Computed values

Crystal & Space group & Method & Result & measured \\
\hline
rhombohedral hexaiododisilane (SiI$_3$) & R$\bar{3}$ & r²SCAN+rVV10 & m$_e$* (DOS) 3.9 m₀; conduction band effective density of states N$_c$ at 300 K 1.9e+20 cm^-3; energy offset of the second conduction band from the first 0.33 eV; hole effective mass 2.0 m₀; effective hole mass for density of states calculations 4.2 m₀; effective valence band density of states (300 K) 2.2e+20 cm^-3 & - \\
monoclinic C$_{10}$H$_9$N & P2$_1$/c & r²SCAN+rVV10 shifted to the HSE06 gap & refractive index at 589 nm for light polarized along b 1.64; real part of the refractive index at 589 nm with the electric field 19° off the a axis 1.92; n at 589 nm along the indicatrix axis 23° from the crystallographic c axis 2.24 & - \\
orthorhombic Sc$_2$O$_2$Se & Fddd & DFT (r2SCAN) & conduction-band effective mass 1.10 m₀ & - \\
C13H9CuN3O3S2 & P-1 & r²SCAN+rVV10 & m$_e$* (DOS) 9.0 m₀; conduction band effective density of states N$_c$ at 300 K 6.8e+20 cm^-3; separation between the lowest conduction band and the next one of the same spin 0.06 eV; separation between E$_c$↑ and E$_c$↓ 0.45 eV; effective hole mass for density of states calculations 12 m₀; effective valence band density of states (300 K) 1.1e+21 cm^-3 & - \\
hexagonal Al$_3$Cu$_2$NiSc$_3$ & P$\bar{6}$2m & DFT (r2SCAN) & DOS at the Fermi level 0.52 per eV per atom & - \\
Cs2Ga2O(BO3)2 & P21/c & DFT (r2SCAN) & computed energy band gap 4.61 eV & - \\
cubic RhCoHfMg & F$\bar{4}$3m & DFT (r2SCAN) & bulk modulus B 138 GPa & - \\
monoclinic C$_{16}$H$_{24}$Cl$_4$N$_2$Pd & C2 & r²SCAN with spin–orbit coupling & energy separation of the spin-split valence bands 0.00 meV; SOC-induced conduction-band spin splitting 2 meV & - \\
Ba10LaBi9O30 & P-1 & DFT (r2SCAN) & conduction-band effective mass 0.67 m₀ & - \\
cubic Nb$_3$TiBa$_4$O$_{12}$ & Im$\bar{3}$m & r²SCAN+U & V/N 13.6 Å³/atom & - \\
orthorhombic AgBaO$_2$ & Cmcm & DFT (r2SCAN) & ⟨q$_{Bader}$⟩(Ag) 0.81 e; ⟨q$_{Bader}$⟩(Ba) 1.54 e; ⟨q$_{Bader}$⟩(O) -1.17 e & - \\
Pd5Pt6Ga & Immm & DFT (r2SCAN) & ρλ figure of merit along the worst transport axis 10.0 ×10⁻¹⁶ Ω m² & - \\
Rb2Zn(SeO3)2 & R-3m & DFT (r2SCAN) & magnitude of C$_Q$(O) 8.35 MHz; highest nuclear quadrupole resonance frequency of oxygen 2.49 MHz & - \\
cubic AgIrY$_2$ & Fm$\bar{3}$m & DFT (r2SCAN) & density of states at the Fermi level with spin-orbit coupling 0.52 per eV per atom & - \\
RbBC4N4 & I41/a & DFT (r2SCAN) & distance to the convex hull 393 meV atom⁻¹; cohesive energy 5.69 eV atom⁻¹; crystal density 1.79 g/cm³ & density 1.764 g/cm³ (tetragonal, calculated from X-ray cell) \\
orthorhombic WVAsP & Pmn2$_1$ & DFT (r2SCAN) & magnetization M 0.00 μB/atom & - \\
tetragonal In$_2$Pd$_3$Nb & P4/mmm & DFT (r2SCAN) & formation energy from the elements -0.43 eV atom⁻¹ & - \\
Sc2Rh2In & Immm & DFT (r2SCAN) & interband contribution to ε$_2$ at 3 eV 17; interband contribution to ε$_2$ at 5 eV 7.9 & - \\
orthorhombic AuPtSr & Imma & DFT (r2SCAN) & avg. Bader vol. (Sr) 17.6 Å³; avg. Bader vol. (Pt) 23.3 Å³; avg. Bader vol. (Au) 22.5 Å³ & - \\
Mn6NiGaN2 & Fm-3m & DFT (r2SCAN) & avg. Bader vol. (Mn) 11.3 Å³; avg. Bader vol. (Ni) 16.5 Å³; avg. Bader vol. (Ga) 18.1 Å³; avg. Bader vol. (N) 9.4 Å³ & - \\
tetragonal AgCu$_2$La$_3$ & P4/mmm & DFT (r2SCAN) & ω$_p$ 4.76 eV; rms band velocity at the Fermi level 5.67 ×10⁵ m/s; ρ·λ 12.6 ×10⁻¹⁶ Ω m²; plasma frequency along the direction where it is lowest 4.06 eV; maximum plasma frequency 5.08 eV; product of bulk resistivity and mean free path (ρ$_{0λ}$) along the optimal axis 11.3 ×10⁻¹⁶ Ω m² & - \\
LaSc3Fe & Pm-3m & DFT (r2SCAN) & avg. Bader vol. (La) 32.1 Å³; avg. Bader vol. (Sc) 16.6 Å³; avg. Bader vol. (Fe) 41.9 Å³ & - \\
orthorhombic Sn$_2$Y$_5$Si$_2$ & Cmce & DFT (r2SCAN) & real part of the dielectric function at 633 nm 2.6; imaginary relative permittivity (2nk) at 633 nm 14 & - \\
orthorhombic Au$_5$Cs$_7$H$_2$ & Immm & DFT (r2SCAN) & V/N 37.8 Å³/atom & - \\
monoclinic Y$_4$SiAsSe$_2$ & P2/m & DFT (r2SCAN) & computed energy band gap 0.00 eV & - \\
PdTiTeO6 & P-31c & DFT (r2SCAN) & maximum integrated spin magnetization within an atomic sphere 1.35 Bohr magnetons; mean spin splitting ⟨ΔE$_s$⟩ of the filled bands (topmost 1 eV) 0.010 eV; mean spin splitting ⟨ΔE$_s$⟩ of the empty bands (lowest 1 eV) 0.013 eV; total energy of the lowest non-AM ordering minus that of the lowest AM ordering 6.3 meV per magnetic atom & - \\
orthorhombic Y$_4$CTe$_3$ & Cmmm & r²SCAN+rVV10 & formation energy from the elements -1.32 eV atom⁻¹ & - \\
tetragonal Cd$_2$KCs$_2$Br$_7$ & I4/mmm & r²SCAN+rVV10 & formation energy from the elements -1.54 eV atom⁻¹ & - \\
UBe13 & Fm-3c & DFT (r2SCAN) & electric field gradient V$_{zz}$ at U 0.00 ×10²¹ V/m² & - \\
Tl3Nd2SmSe6 & C2/m & r²SCAN+rVV10 & m$_e$* (DOS) 2.5 m₀; conduction band effective density of states N$_c$ at 300 K 9.7e+19 cm^-3; energy offset of the second conduction band from the first 0.24 eV; hole effective mass 0.29 m₀; effective hole mass for density of states calculations 0.29 m₀; effective valence band density of states (300 K) 3.9e+18 cm^-3 & - \\
Ba2SmInSe5 & Cmc21 & r²SCAN+rVV10 shifted to the HSE06 gap & long-wavelength refractive index 2.49; optical dielectric constant 6.19; refractive index n (λ = 589 nm) 2.76; long-wavelength birefringence 0.070; optical birefringence at 589 nm 0.137; direct absorption edge (α = 1 μm⁻¹) 2.12 eV & - \\
MoPd6Au & P4/mmm & DFT (r2SCAN) & number of electrons in occupied 4d states per Mo atom 4.9; occupied Mo 4d band centre relative to E$_F$ -3.21 eV; number of electrons in occupied 4d states per Pd atom 9.3; occupied Pd 4d band centre relative to E$_F$ -2.93 eV; number of electrons in occupied 5d states per Au atom 9.7; occupied Au 5d band centre relative to E$_F$ -4.03 eV & - \\